Calculated properties

GaAlPAs (space group R3m), -3% uniaxial strain parallel to [0001] | PET-MAD-S 1.6+D3(BJ) (machine-learned potential) | strain energy Es: 8.502 meV/atom | tension-positive uniaxial stress: -4.303 GPa
Mg2OS (space group Pmmn), +1.6% biaxial strain in the (001) plane, other dimensions held | r²SCAN+D3(BJ) | strain energy Es: 5.266 meV/atom | average in-plane stress (tensile positive): 3.936 GPa
Ca4OS3 (space group Pmn21), +1.2% shear strain between [100] and [010] | r2SCAN | strain energy Es: 0.027 meV/atom | shear stress τ: 0.030 GPa
monoclinic nickel diphosphide, +3% biaxial strain parallel to (010), zero out-of-plane strain | r2SCAN | strain energy Es: 22.37 meV/atom | average in-plane stress (tensile positive): 7.826 GPa
CsRbH4N2 (space group Pm), -3% biaxial strain in the (001) plane | PBEsol | strain energy Es: 2.379 meV/atom | average in-plane stress (tensile positive): -0.843 GPa
beta-plumbic oxide, -0.75% uniaxial strain parallel to [100] | SOGGA | strain energy Es: 0.126 meV/atom | tension-positive uniaxial stress: -0.351 GPa
cubic strontium dichloride, -2.4% strain along the [110] axis, no transverse cell relaxation | rev-vdW-DF2 | strain energy Es: 2.987 meV/atom | tension-positive uniaxial stress: -1.413 GPa
rock-salt MgSe (space group Fm-3m), -2.25% uniaxial strain along [111] | LDA | strain energy Es: 3.692 meV/atom | tension-positive uniaxial stress: -2.532 GPa
alpha-quartz silicon(IV) oxide, under +6.75% shear between [1-100] and [0001] | r²SCAN+D3(BJ) | strain energy Es: 11.31 meV/atom | shear stress τ: 4.410 GPa
Pb2SeTe (space group P4/nmm), +2.4% (001) biaxial strain | SOGGA (remark: doubtful) | strain energy Es: 14.37 meV/atom
Rb2PdH6 (space group Fm-3m), -1.6% uniaxial strain parallel to [110] | LDA | strain energy Es: 0.353 meV/atom | tension-positive uniaxial stress: -0.338 GPa
4H-germanium, +3.6% biaxial strain parallel to (11-20), zero out-of-plane strain | r2SCAN | strain energy Es: 29.73 meV/atom | average in-plane stress (tensile positive): 5.388 GPa